Calculated properties

Experiment gives PbS (rock salt, Fm-3m) a zone-centre LO phonon of 25.4 meV (4 K). Calculations on PbS in #139 with r2SCAN+rVV10 and r2SCAN yield a wavenumber of the most intense infrared band of 54 cm-1, a highest infrared intensity among the vibrational modes of 1420 km/mol, a sum of infrared (IR) band intensities of 1543 km/mol and a max. polar LO freq. of 269 cm-1.

With r2SCAN meta-GGA, we obtain for LaAuC₂O₆ in #15 a wavenumber of the most intense infrared band of 1327 cm-1, a highest infrared intensity among the vibrational modes of 3477 km/mol, a sum of infrared (IR) band intensities of 8893 km/mol and a max. polar LO freq. of 1635 cm-1.